First-principles data

r2SCAN+D3(BJ) gives In₂Al₂Ga₂Te₅Se (Cm) (uniaxial [010] strain of +3%) a strain energy per atom of 5.093 meV per atom and a uniaxial normal stress (compression negative) of 1.690 GPa.
PET-OMat-S+D3(BJ) (machine-learned potential) gives Ba₃ZrTi₂O₉ (Amm2) (biaxially strained by +1% in the (001) plane) a strain energy per atom of 2.687 meV per atom and an average in-plane stress (tensile positive) of 3.117 GPa.
PET-OMat-S (machine-learned potential) gives Ga₄N₂PAs (Cm) (shear strain of +3.38% between the [010] and [100] directions) a strain energy per atom of 2.902 meV per atom and a σ_shear of 1.616 GPa.
r2SCAN+D3(BJ) predicts that Pt₅PdS₁₂ (C2/m) (uniaxial [100] strain of +0.8%) has a strain energy per atom of 0.584 meV per atom and a uniaxial normal stress (compression negative) of 1.262 GPa.
rev-vdW-DF2 predicts that Sb₄As₂TeS₃ (Cm) (uniaxial [010] strain of +1.6%) has a strain energy per atom of 1.180 meV per atom and a uniaxial normal stress (compression negative) of 0.928 GPa.
PBEsol predicts that CuNiSbS3 (P212121) (+1% biaxial strain in the (001) plane) has a strain energy per atom of 0.837 meV per atom and an average in-plane stress (tensile positive) of 0.830 GPa.
rev-vdW-DF2 gives WMoSSe2Te (P3m1) (+1% biaxial strain in the (0001) plane) a strain energy per atom of 2.637 meV per atom and an average in-plane stress (tensile positive) of 2.089 GPa.
GFN1-xTB (tight binding) gives HfZrTi₆N₈ (Fmmm) (shear strain of +4.5% between the [100] and [010] directions) a strain energy per atom of 6.380 meV per atom and a σ_shear of 4.791 GPa.
MACE-MPA-0 (machine-learned potential) predicts that HfZrB (P2/m) (biaxially strained by -0.8% in the (001) plane) has a strain energy per atom of 1.962 meV per atom and an average in-plane stress (tensile positive) of -2.385 GPa.
PBEsol predicts that Sr₃V₂O₈ (R-3m) (+1.5% axial strain along [1-100] at fixed cross-section) has a strain energy per atom of 1.037 meV per atom and a uniaxial normal stress (compression negative) of 1.744 GPa.
LDA gives MgPd₃Cu₂ (P-3m1) (biaxially strained by +3% in the (10-10) plane) a strain energy per atom of 16.83 meV per atom and an average in-plane stress (tensile positive) of 6.668 GPa.
PBEsol predicts that Hg₃Zn₃Se₄Te₂ (P3m1) (biaxially strained by +1% in the (0001) plane) has a strain energy per atom of 1.226 meV per atom and an average in-plane stress (tensile positive) of 0.865 GPa.